| Compound | Space group | System | Theory | Result | measured |
|---|---|---|---|---|---|
| TiCr3N2 | Imm2 | - | LAK | DOS within ~0.2 eV of EF 0.578 states/eV per atom | - |
| TiPdSi2 | P21/m | biaxial ε∥ = -1.2%, (100) plane | PBEsol+SOC | DOS within ~0.2 eV of EF 0.330 states/eV per atom | - |
| AgSnAs | P42/mmc | - | PBE | DOS within ~0.2 eV of EF 0.309 states/eV per atom | - |
| Au | Fm-3m | - | LDA | DOS within ~0.2 eV of EF 0.279 states/eV per atom; ⟨vF⟩ 13.49 10⁵ m/s; modulus of rigidity (Hill average) 25.47 GPa; polycrystalline Young's modulus (Hill) 73.23 GPa; elastic constant C11 213.5 GPa; elastic constant C12 185.3 GPa | shear modulus 28 GPa (fcc, 293 K), Young's modulus 81 GPa (fcc, 293 K), C11 192.3 GPa (single crystal, 300 K, adiabatic), C12 162.98 GPa (single crystal, 296.5 K) |
| HfZrSe2Te2 | P2/m | uniaxial ε_[001] = +2.4%, ε⊥ = 0 | r2SCAN+D3(BJ) | DOS within ~0.2 eV of EF 0.073 states/eV per atom; strain energy 4.845 meV/atom; σ (uniaxial, tension positive) 2.250 GPa | - |
| Na3Ag2 | P4/mmm | at a pressure of 4 GPa | PBEsol | DOS within ~0.2 eV of EF 0.265 states/eV per atom | - |
| BaCaAu2Si2 | Pmm2 | - | SCAN | DOS within ~0.2 eV of EF 0.550 states/eV per atom | - |
| Ni2Si3 | P-3m1 | on the lattice of Ni2Ga3 | PBEsol | DOS within ~0.2 eV of EF 0.520 states/eV per atom | - |
| PtHgSi | F-43m | - | PBEsol | DOS within ~0.2 eV of EF 0.482 states/eV per atom; ⟨vF⟩ 8.393 10⁵ m/s | - |
| MoReTe4 | P-6m2 | - | vdW-DF-cx | DOS within ~0.2 eV of EF 0.613 states/eV per atom | - |
| CsHgBr3 | Pm-3m | at a pressure of 0.5 GPa | r2SCAN+D3(BJ) | DOS within ~0.2 eV of EF 0.087 states/eV per atom | - |
| Sb2GaAs3 | I-4m2 | in the In2GaAs3 lattice | PBE | DOS within ~0.2 eV of EF 0.448 states/eV per atom | - |
| YGa2 | P6/mmm | - | PBE | DOS within ~0.2 eV of EF 0.441 states/eV per atom; ⟨vF⟩ 6.166 10⁵ m/s | - |
| Co3Ru3Ni2 | Pmm2 | - | PBEsol | DOS within ~0.2 eV of EF 1.342 states/eV per atom; spin polarization P close to the Fermi level 2.63 %; largest local magnetic moment (spin contribution) 0.692 μ_B | - |
| AlAgCu | Imma | - | LDA | DOS within ~0.2 eV of EF 0.262 states/eV per atom | - |
| Ta2WSi6 | C222 | - | r2SCAN+rVV10 | DOS within ~0.2 eV of EF 0.272 states/eV per atom | - |